crystal, space group, method, mean electron effective mass [m_e]
CaCd2TeO6, "P2_1/c, monoclinic", r2SCAN, 0.31
RbPt2Te3, "R-3m, rhombohedral", r2SCAN+rVV10, 0.29
C3H3Cu3I3N3, Pnma, r2SCAN+rVV10, 5.60
Th2N3H, P3m1, r2SCAN, 0.69